Calculated properties

CuAu-type InCuS₂, biaxially strained by -0.8% in the (001) plane
functional: evGW0@r²SCAN
calculated VBM–CBM gap: 0.6 eV
measured: unstrained InCuS2 (I-42d): band gap 1.53 eV (bulk)

WNb₃Hf₂N₆ (Amm2)
functional: HSE
calculated VBM–CBM gap: 0.0 eV